Simulation summary

## MgO [Fm-3m], neutral H interstitial, 32-atom cell
PBEsol+D3 results
total spin magnetic moment of the cell: 1 μ_B
max. atomic spin moment m_s: 0.190 μ_B

## W2SeTe3 [Pmm2]
rev-vdW-DF2 results
CBM effective mass: 0.48 m₀